Simulation summary

r2SCAN meta-GGA predicts that Ba2Ag4Sn5 [Immm] has a computed band gap with SOC of 0.00 eV.
r2SCAN meta-GGA predicts that Pd2PtZn8 [C2/m, monoclinic] has a shortest Zn–Zn bond length of 2.53 Å, a Pt–Zn nearest-neighbor distance of 2.55 Å and a Pd–Zn nearest-neighbor distance of 2.58 Å.
r2SCAN meta-GGA gives Li8HgGa2 [R-3m, rhombohedral] a heat of formation of -0.3 eV/atom.
r2SCAN meta-GGA predicts that MgCu2Zn10 [Fmmm] has an ε2^inter(0.5 eV) of 141, an ε2^inter(0.75 eV) of 94, an ε2^inter(1 eV) of 66, an ε2^inter(1.25 eV) of 47, an ε2^inter(1.5 eV) of 35 and an ε2^inter(2 eV) of 23.
r²SCAN+rVV10 gives La4Bi2Te [I-42d, tetragonal] a La-5d N(EF) per eV per La atom of 1.38, a La-4f N(EF) per eV per La atom of 0.13, a Bi-6s N(EF) per eV per Bi atom of 0.008, a Bi-6p N(EF) per eV per Bi atom of 0.17, a Te-5s N(EF) per eV per Te atom of 0.008 and a Te-5p N(EF) per eV per Te atom of 0.095.
r2SCAN meta-GGA gives ScRhPdCu [Pmmm, orthorhombic] an average interband ε₂ between 800 and 2500 nm of 17.
r2SCAN meta-GGA predicts that ScZr2Ni3Al3 [Amm2, orthorhombic] has a magnitude of the Zr quadrupole coupling constant of 15.2 MHz and a highest NQR transition frequency for Zr of 4.34 MHz.
HSE06 hybrid DFT predicts that Y(HF)(BF4)2F [P21/m, monoclinic] has a computed minimum direct energy gap of 10.27 eV and a computed band gap with SOC of 10.25 eV.